{"formula": "Ag3TeI", "sg": "R3", "xc": "r²SCAN+rVV10", "distance to the next valence band [eV]": 0.02}
{"formula": "Cs2PbICl3", "sg": "I4mm", "xc": "r²SCAN+rVV10", "distance to the next valence band [eV]": 0.87}
{"formula": "AuInGeSe3", "sg": "Cmcm", "xc": "r2SCAN", "distance to the next valence band [eV]": 0.35}
{"formula": "Cs2Li2ZrTe4", "sg": "C222", "xc": "r²SCAN+rVV10", "distance to the next valence band [eV]": 0.68}
{"formula": "Li4SrAs2", "sg": "R-3m", "xc": "r2SCAN", "distance to the next valence band [eV]": 0.00}
{"formula": "Cs4RbKAs2", "sg": "P-6m2", "xc": "r²SCAN+rVV10", "distance to the next valence band [eV]": 0.11}
{"formula": "CaGe(SO4)3", "sg": "R3c", "xc": "r2SCAN", "distance to the next valence band [eV]": 0.00}
{"formula": "Rb2Li14Pd3O14", "sg": "Immm", "xc": "r2SCAN", "distance to the next valence band [eV]": 0.04}
{"formula": "Sr2As2S5", "sg": "Pca21", "xc": "r2SCAN", "distance to the next valence band [eV]": 0.00}
{"formula": "Fr2NaGaF6", "sg": "R-3m", "xc": "r2SCAN", "distance to the next valence band [eV]": 0.00}
{"formula": "Ba4PdBi2Sb2", "sg": "C2/m", "xc": "r²SCAN+rVV10", "distance to the next valence band [eV]": 0.51}
{"formula": "ThO2", "sg": "Pnma", "xc": "r2SCAN", "distance to the next valence band [eV]": 0.07}
{"formula": "Y2(CN2)NBr", "sg": "Cmmm", "xc": "r2SCAN", "distance to the next valence band [eV]": 0.45}
{"formula": "Ba3Bi2", "sg": "P-3m1", "xc": "r²SCAN+rVV10", "distance to the next valence band [eV]": 0.93}
{"formula": "LiSr2AgO4", "sg": "P4/mmm", "xc": "r2SCAN", "distance to the next valence band [eV]": 0.18}
{"formula": "CaAg2(CO3)2", "sg": "R-3", "xc": "r2SCAN", "distance to the next valence band [eV]": 0.02}
{"formula": "PbSn2I6", "sg": "R-3m", "xc": "r²SCAN+rVV10", "distance to the next valence band [eV]": 0.08}
{"formula": "RaSn(BO3)2", "sg": "R-3", "xc": "r2SCAN", "distance to the next valence band [eV]": 0.10}
{"formula": "InBr3", "sg": "R-3", "xc": "r²SCAN+rVV10", "distance to the next valence band [eV]": 0.00}
{"formula": "Y3In5O12", "sg": "Ia-3d", "xc": "r2SCAN", "distance to the next valence band [eV]": 0.00}
{"formula": "Ac3CrN5", "sg": "I4/mcm", "xc": "r2SCAN", "distance to the next valence band [eV]": 0.00}
{"formula": "Rb3KBi2O5", "sg": "Cm", "xc": "r2SCAN", "distance to the next valence band [eV]": 0.12}
{"formula": "RbAg2Br2Cl", "sg": "P21/m", "xc": "r²SCAN+rVV10", "distance to the next valence band [eV]": 0.02}
{"formula": "LaAuTeS", "sg": "Pbcm", "xc": "r²SCAN+rVV10", "distance to the next valence band [eV]": 0.14}
{"formula": "CsTlBr3", "sg": "R-3", "xc": "r²SCAN+rVV10", "distance to the next valence band [eV]": 1.01}
{"formula": "Li2MgHfO4", "sg": "I-4m2", "xc": "r2SCAN", "distance to the next valence band [eV]": 0.47}
{"formula": "Sr2SnS3F2", "sg": "Pnma", "xc": "r2SCAN", "distance to the next valence band [eV]": 0.00}
{"formula": "SrV2O6", "sg": "Pnma", "xc": "r2SCAN", "distance to the next valence band [eV]": 0.00}
{"formula": "heidornite (Na2Ca3B5O8(SO4)2(OH)2Cl)", "xc": "r2SCAN", "distance to the next valence band [eV]": 0.00}
{"formula": "CsNaLiAs", "sg": "P21/m", "xc": "r²SCAN+rVV10", "distance to the next valence band [eV]": 0.16}
{"formula": "Zn2Sn3O8", "sg": "P63mc", "xc": "r2SCAN", "distance to the next valence band [eV]": 0.00}
{"formula": "Ca3Ga2Ge3O12", "sg": "Ia-3d", "xc": "r2SCAN", "distance to the next valence band [eV]": 0.00}